monoclinic zirconia, Ta_{Zr}–Cl_{O} pair, charge 0, spin 1, on the O site with 3 Zr at a mean 2.09 Å, about C1 symmetry, nucleus: Cl with 1 Ta at 2.36 Å, 2 Zr at 2.44 to 2.61 Å and 3 O at 2.65 to 2.71 Å, part of the defect, 2.36 Å from the atom with the most spin
functional: HSE06
remark: the isotropic part lacks core polarization; in a test radical the isotropic part was over 25% off the all-electron value
³⁵Cl principal hyperfine coupling constant of smallest magnitude: -2.09 MHz
principal component of A(³⁵Cl) with the second-largest magnitude: -2.83 MHz
largest-magnitude principal value of the ³⁵Cl hyperfine tensor: -5.29 MHz